crystal & space group & system & theory & remark & result & experiment \\
\hline
Ge$_{4}$Se$_{3}$S & No. 2 & $\mathrm{C_{S}}$ center, ordered alloy, elemental reference states for all atomic chemical potentials & HSE06 & not checked against measurements & formation energy with Fermi level in mid gap 3.32 eV; most stable charge with Fermi level in mid gap -2 e; formation energy with Fermi level at valence band top (charge 0) 4.12 eV; formation energy with Fermi level at valence band top (charge -1) 4.41 eV; formation energy with Fermi level at valence band top (charge -2) 4.79 eV & - \\
cyclo[C(CHCH$_{3}$)CHCHCHCHCH]* on Ru(10-11) & - & - & optB88-vdW//rev-vdW-DF2 & the same calculation in rev-vdW-DF2 missed its lab check & formation energy (against CH4(g) and H2(g)) 4.84 eV & - \\
Ga$_{2}$O$_{3}$ with an amorphous structure & - & O atom (of a hydroxyl; neighbours Ga at 1.84 Å (which has 4 O), Ga at 1.87 Å (5 O); H at 1.006 Å; 1.01 Å from the defect) at interstitial H (charge +1; as a hydroxyl; nearest metals Ga at 2.3 Å, Ga at 2.4 Å, Ga at 2.4 Å, Ga at 2.8 Å and Ga at 3.0 Å) & HSE06 on r²SCAN geometries & such values missed their lab check; a learned potential made the glass & quadrupole coupling C_Q of ¹⁷O 6.61 MHz; field-gradient asymmetry η 0.39 & - \\
an O vacancy near the interface of amorphous Al2O3 on amorphous InGa3Zn2O8 & - & 3.0 Å into the amorphous Al2O3 from interface 1, at a site bonded to 3 Al & HSE06 & one site in one model; one charge is only metastable; a nearby site is lower; a lower state of another sort isn't counted; a lower structure may be missing; this method missed its lab check & transition level above valence band of amorphous InGa3Zn2O8 (+2/+1) 3.08 eV; transition level below conduction band of amorphous InGa3Zn2O8 (+2/+1) -0.22 eV; transition level above valence band of amorphous Al2O3 (+2/+1) 2.77 eV; transition level below conduction band of amorphous Al2O3 (+2/+1) 2.67 eV; transition level above valence band of amorphous InGa3Zn2O8 (+2/0) 2.89 eV; transition level below conduction band of amorphous InGa3Zn2O8 (+2/0) -0.03 eV & - \\
an isolated pair of neutral Ti and I atoms & - & lowest electronic state found, head-on collision, by centre-of-mass energy & scalar-relativistic CCSD(T) & not checked against measurements; less sure, as one determinant describes the pair poorly & distance of closest approach (at 1 eV) 1.980 Å; distance of closest approach (at 3 eV) 1.888 Å; distance of closest approach (at 10 eV) 1.700 Å & - \\
first-order saddle point on the gas-phase protolysis pathway from SnCl$_{4}$ + N$_{2}$H$_{4}$ to Sn(NH$_{2}$NH)Cl$_{3}$ + HCl & - & singlet-state reaction & ωB97X-D3(BJ) & - & H-Cl distance (forming bond) 1.42 Å; H-Cl Mayer bond order (forming bond) 0.72 & - \\
cubic Y$_{2}$O$_{3}$ & No. 206 & $\mathrm{N_{O}}$ center, charge +2, spin 1/2, about C1 symmetry, nucleus: N with 1 O at 1.38 Å and 3 Y at 2.30 to 2.58 Å, part of the defect and with the most spin & PBEsol on HSE06 geometries & - & isotropic ¹⁴N hyperfine coupling a 13.0 MHz; axial ¹⁴N hyperfine coupling b (A∥ = a + 2b) 30.9 MHz; quadrupole coupling eQVzz/h of ¹⁴N -6.95 MHz; net spin on the atom (in its Voronoi cell) 0.645 electrons & - \\
amorphous GaZnO_x (Ga/Zn = 1/1) & - & O atom (of those within 4 Å) whose 1s level changes most at an O vacancy holding one H (charge +1) & r²SCAN & such values missed their lab check; a learned potential made the glass; some sites include a lasting rearrangement of the glass & size of the quadrupole coupling C_Q of ¹⁷O (mean over 6 sites) 4.20 MHz; size of the quadrupole coupling C_Q of ¹⁷O (lowest of 6 sites) 2.62 MHz; size of the quadrupole coupling C_Q of ¹⁷O (highest of 6 sites) 5.77 MHz; scatter (1σ) of the size of the quadrupole coupling C_Q of ¹⁷O (over 6 sites) 1.28 MHz & - \\
amorphous GaZnO_x (Ga/Zn = 5/1) & - & O atom (of a hydroxyl; neighbours Ga at 1.92 Å (which has 4 O), Ga at 2.17 Å (4 O); H at 0.974 Å; 0.97 Å from the defect) at interstitial H (charge -1; as a hydroxyl; nearest metals Ga at 2.3 Å, Zn at 2.4 Å, Ga at 2.5 Å, Ga at 2.6 Å and Ga at 2.7 Å) & r²SCAN ΔSCF & a learned potential made the glass; metals trap two of the electrons, and in HSE06 such forms are almost never as stable as charge +1; includes a lasting rearrangement of the glass; without the cell's charged background, about 0.2 eV higher per unit of positive charge & core-level O 1s binding-energy shift (relative to its element's mean in the defect-free film) 1.56 eV & - \\
polar orthorhombic (Pca21) HfO2 with Lu on 3.12% of the cation sites and Nb on 3.12% of the cation sites & - & stress-free, one quasi-random Hf30LuNbO64 cell & r²SCAN+rVV10 & - & mean Bader charge of Lu 2.22 e; mean Bader charge of Hf 2.73 e; mean Bader charge of Nb 2.88 e; mean Bader charge of O -1.36 e & - \\
nickel silicide NiSi & No. 62 & solute W atoms, chemical potentials bounded by the elemental phases or spontaneous vacancy formation, competing compounds not considered & r²SCAN & this method missed its lab check & equilibrium activation energy of diffusion by Ni vacancies, from its most stable site (Ni-rich) 4.17 eV; equilibrium activation energy of diffusion by Ni vacancies, from its most stable site (Si-rich) 3.22 eV & - \\
sp²-bonded amorphous BN & - & reaction B-N + H2 → B-H + H-N of one molecule with one B-N bond, single site chosen for a low-energy TS and product: bond length 1.51 Å, B under attack bound to 3 N, departing N bound to 3 B with angles of 105° and 135° to that bond & r²SCAN+rVV10 & barely checked against measurements; the glass is a bond-switching model; probably about 0.2 eV too low, to judge by coupled cluster on molecules; the highest of 3 saddles & transition-state energy (relative to the free gas and the empty glass) 1.09 eV; activation barrier (from the molecule's lowest state beside the bond) 1.00 eV & - \\
zinc oxide ZnO & - & $\mathrm{Na_{Zn}}$ center, defect charge of -1 & r²SCAN & - & Bader charge of O (mean over 4 atoms 2.2 Å from the defect's centre) -1.29 e; Bader charge of Zn (mean over 8 atoms 3.2 Å from the defect's centre) 1.27 e; Bader charge of O (one atom 3.2 Å from the defect's centre) -1.28 e; Bader charge of Zn (mean over 4 atoms 3.3 Å from the defect's centre) 1.27 e & - \\
Be-Sn co-doped wurtzite GaN with 16.7% Be and 16.7% Sn on the cation sites & - & zero stress, one Ga$_{32}$Be$_{8}$Sn$_{8}$N$_{48}$ special quasirandom structure (SQS), single-domain & PBEsol & not checked against measurements & piezoelectric constant e33 0.86 C/m²; piezoelectric constant e31 -0.44 C/m²; piezoelectric constant e15 -0.28 C/m²; piezoelectric constant e31,f of a clamped film -0.67 C/m² & - \\
oxygen vacancy in low-density amorphous InGaZnO$_{4}$ (4.75 g/cm³) & - & structure 8, 168 atoms per cell, E$_{F}$ = E$_{C}$, μ = ½E(O$_{2}$) & DD-PBE0 & a learned potential made the glass; not checked against measurements; corrected for the glass's own relaxation & formation energy at the most stable site (charge +2) 4.04 eV & - \\
surface reaction CH$_{3}$CH$_{2}$OH(ads) + Cl(ads) → CH$_{3}$CH$_{2}$O(ads) + HCl(ads) on Ni(111) & - & - & harmonic transition-state theory on optB88-vdW//rev-vdW-DF2 & the same calculation in rev-vdW-DF2 missed its lab check on barriers & log10 of the forward rate constant in s⁻¹ (200 °C, per site at unit coverages) 0.5; log10 of the forward rate constant in s⁻¹ (300 °C, per site at unit coverages) 2.7; log10 of the forward rate constant in s⁻¹ (400 °C, per site at unit coverages) 4.2; log10 of the backward rate constant in s⁻¹ (300 °C, per site at unit coverages) 9.5 & - \\
gallium nitride GaN & - & ($\mathrm{Fe_{Ga}}$ + $\mathrm{V_{N}}$) complex, charge +1, spin 5/2, about Cs symmetry, nucleus: Fe with 3 N at 1.93 to 1.94 Å, part of the defect and with the most spin & r²SCAN on HSE06 geometries & - & net spin on the atom (in its Voronoi cell) 3.916 electrons & - \\
Zn on Hf's site near the interface of amorphous HfO2 on amorphous InGaZn4O7 & - & 1.0 Å into the amorphous HfO2 from interface 1, at a site bonded to 5 O & r²SCAN & one site in one model; a metastable level in HSE06; the glass itself may hold the carrier; the same calculation in HSE06 missed its lab check & transition level above valence band of amorphous InGaZn4O7 (+2/+1) 0.33 eV; transition level above valence band of amorphous InGaZn4O7 (+1/0) 0.43 eV; transition level above valence band of amorphous InGaZn4O7 (0/-1) 0.73 eV; transition level above valence band of amorphous InGaZn4O7 (-1/-2) 0.64 eV & - \\
aluminum nitride AlN & - & ($\mathrm{B_{Al}}$ + $\mathrm{N_{i}}$) complex, charge +3, atom: Al with 4 N at 1.83 to 2.31 Å, 3.1 Å from the defect & r²SCAN ΔSCF & such values missed their lab check, which had only other elements & core-level Al 2p binding-energy shift (relative to the perfect crystal) 2.05 eV; initial-state part of the Al 2p shift (relative to the perfect crystal) 2.10 eV; final-state (screening) part of the Al 2p shift (relative to the perfect crystal) -0.05 eV & - \\
C$_{2}$H$_{2}$* ⟶ CHC* + H* dissociation on the mixed Ru/Si-terminated (110) facet of RuSi (CsCl type) & - & - & r²SCAN+rVV10//rev-vdW-DF2 & not checked against measurements & reaction energy (each species adsorbed separately) 0.42 eV & - \\
a-Si$_{3}$N$_{4}$ with 4.3 NH$_{2}$ and 4.3 NH groups per nm² after chemisorption of Mo(cht)(CO)$_{3}$ as Mo(cht)(CO)$_{2}$* with loss of CO & - & reaction Mo(cht)(CO)2* + H2 → MoH(cht)(CO)2* + H* (with that H on an atom that held the fragment), surface cell area 1.16 nm² & r²SCAN+rVV10 & not checked against measurements; a lower path may exist; its edge-sharing tetrahedra may be unusually reactive; one patch of a glass that a learned potential made; the reference surface relaxed to a lower form; the slab has a lower form & transition-state energy (relative to the separated reactants) 0.95 eV & - \\
an O vacancy near the interface of SiO2 on Si(001) (model 3) & - & 5.6 Å into the amorphous SiO2 from interface 1, at a site bonded to 2 Si, Fermi level at the VBM of Si, against O2 molecules & HSE06 & one site in one model; not checked against measurements & formation energy (charge +2) 7.49 eV; formation energy (charge 0) 5.88 eV & - \\
(110) Mo surface & No. 229 & - & optB88-vdW//rev-vdW-DF2 & not checked against measurements & surface energy 2.89 J/m² & Mo (bcc, Im-3m): mean surface energy 2.2 J/m² \\
the gas-phase dissociation RhCl2(NH2) → RhCl(NH2) + Cl & - & - & B2GP-PLYP-D3(BJ)//ωB97X-D3(BJ) & not checked against measurements; a ground state's spin is unsure & bond dissociation energy at 0 K 3.01 eV & - \\
gas-phase fragmentation [Sc(NH$_{2}$)$_{3}$]⁺ → [Sc(NH$_{2}$)$_{2}$]⁺ + NH$_{2}$ & - & - & ωB97M-V//ωB97X-D3(BJ) & not checked against measurements & dissociation energy at 0 K 1.71 eV & - \\
indium antimonide InSb & No. 216 & under uniaxial tension along [111], all other stress components relaxed & r²SCAN & - & distance between the In-Sb neighbours that the load stretches most (at 12.5% tensile strain) 3.093 Å; distance between the In-Sb neighbours that the load stretches most (at 15% tensile strain) 3.176 Å; distance between the In-Sb neighbours that the load stretches most (at 17.5% tensile strain) 3.283 Å; distance between the In-Sb neighbours that the load stretches most (at 18.8% tensile strain) 3.344 Å; distance between the In-Sb neighbours that the load stretches most (at 20% tensile strain) 3.415 Å & - \\
hafnium nickel silicide Hf$_{3}$Ni$_{2}$Si$_{3}$ & No. 63 & r2SCAN-relaxed structure, a < b < c & HSE06 + Boltzmann transport with a constant mean free path & the same calculation in r2SCAN missed its lab check & apparent carrier density from the size of the mean Hall coefficient at 295 K 2.38 ×10²² cm⁻³; Hall mobility at 295 K per nm of mean free path 1.41 cm²/(V s) & - \\
gas-phase reaction CoCp(CO)2 → CoCp(CO) + CO & - & - & ωB97M-V//PBE0-D3(BJ) & this method missed its lab check; unsure, as CCSD(T) disagrees & reaction enthalpy at 298 K 111.3 kJ/mol & - \\
75 cat.% Zr-doped tetragonal HfO$_{2}$ (P42/nmc), dopants filling adjacent cation planes in turn normal to the polar-phase c axis & - & Zr$_{24}$Hf$_{8}$O$_{64}$ cell at its equilibrium lattice parameters & r²SCAN+rVV10 & this method missed its lab check & energy relative to the polar Pca21 phase 40.5 meV per formula unit & - \\
reaction NiCp(NO)* → Ni(NO)* + (Cp)* on Si-terminated NiSi2(111) & - & - & optB88-vdW//rev-vdW-DF2 & the same calculation in rev-vdW-DF2 missed its lab check & activation barrier from the adsorbed reactant 0.29 eV; energy of the transition state relative to the gas-phase reactant -1.43 eV & - \\
amorphous InGaZnO_x (In/Ga/Zn molar ratio 2/2/1) & - & O atom (bonded to 2 In and 1 Ga; 3.91 Å from the defect) at interstitial H (charge -1; as a hydroxyl; nearest metals In at 2.6 Å, In at 2.6 Å, In at 2.7 Å, Ga at 2.8 Å and In at 2.8 Å) & LAK on r²SCAN geometries & such values missed their lab check; a learned potential made the glass; it may ionize in a larger cell; metals trap two of the electrons, and in HSE06 such forms are almost never as stable as charge +1 & quadrupole coupling C_Q of ¹⁷O 2.54 MHz & - \\
amorphous InZnO_x (In/Zn = 1/2) & - & In atom (bonded to 6 O; 3.66 Å from the defect) at an O vacancy (charge 0; the missing O was bonded to 2 In and 2 Zn; nearest metals Zn at 1.7 Å, In at 1.8 Å, In at 2.1 Å, Zn at 2.9 Å and Zn at 3.5 Å) & r²SCAN & such values missed their lab check, which had only other elements; a learned potential made the glass; it may ionize in a larger cell & quadrupole coupling C_Q of ¹¹⁵In 273 MHz; field-gradient asymmetry η 0.45 & - \\